| crystal | case | method | remark | ¹⁷O C_Q [MHz] | asymmetry parameter η of the electric field gradient tensor |
|---|---|---|---|---|---|
| low-density a-InGaZnO4 (ρ = 5.24 g/cm³) | O atom (bonded to 2 In and 1 Zn; 3.02 Å from the defect) at an O vacancy holding two H (charge 0; as two H on metals; the missing O was bonded to 2 Ga and 1 Zn; nearest metals Ga at 1.9 Å, Zn at 2.1 Å, Ga at 2.2 Å, In at 3.4 Å and Ga at 3.7 Å) | DFT-r2SCAN | such values missed their lab check; a learned potential made the glass | 3.27 | 0.70 |